DFT results

Formula  System  Functional  Remark  Result
TiN(100) (clean surface)  reaction SiH3(NSi2H6) → SiH3* + NSi2H6* at a full inhibitor layer of aniline (bound by aniline → C6H6N* + ½ H2; 4.5 per nm²), less one molecule per cell,, surface cell area 1.78 nm²  rev-vdW-DF2//r2SCAN+rVV10  not checked against measurements; the top may be a constrained point on the way into the layer  E_TS relative to the separated reactants -0.36 eV; shift of the transition-state energy by the inhibitor, inhibited less uninhibited surface, each at its best site 1.16 eV
clean ruthenium (0001) surface  reaction CoCp2 → Co(C5H5)* + C5H5* (CoCp2 = bis(cyclopentadienyl)cobalt) at a full inhibitor layer of butanethiol (bound by BuSH → C4H9S* + ½ H2; 5.7 per nm²), less one molecule per cell,, surface cell area 1.57 nm²  rev-vdW-DF2//r2SCAN+rVV10  not checked against measurements; from a constrained structure, not a true saddle; the true top may be higher  E_TS relative to the separated reactants 1.35 eV; transition-state energy relative to the adsorbed state 1.81 eV; shift of the transition-state energy by the inhibitor, inhibited less uninhibited surface, each at its best site 2.38 eV